Calculated properties

Calculations on Be$_4$CuV (P-3m1) with PBEsol, harmonic yield a PBEsol frequency of the lowest zone-center optical mode (imaginary given as negative) of 156 1/cm, a GGA-PBEsol frequency of the top Gamma-point phonon excluding the LO shift of 813 1/cm, a minimum phonon wavenumber over wave vectors that double the unit cell (DFT-PBEsol, negative when imaginary) of 107 1/cm, a GGA-PBEsol frequency of the leading phonon instability (negative, 0 if absent) of 0 1/cm, a PBEsol highest phonon frequency ω$_{max}$ of 813 1/cm and a PBEsol mean phonon frequency ⟨ω⟩ of 409 1/cm.
With PBEsol, harmonic, we obtain for CuBO$_2$ (I-42d) a PBEsol frequency of the lowest zone-center optical mode (imaginary given as negative) of 104 1/cm, a GGA-PBEsol frequency of the top Gamma-point phonon excluding the LO shift of 915 1/cm, a minimum phonon wavenumber over wave vectors that double the unit cell (DFT-PBEsol, negative when imaginary) of 82 1/cm, a GGA-PBEsol frequency of the leading phonon instability (negative, 0 if absent) of 0 1/cm, a PBEsol highest phonon frequency ω$_{max}$ of 1040 1/cm and a PBEsol mean phonon frequency ⟨ω⟩ of 490 1/cm.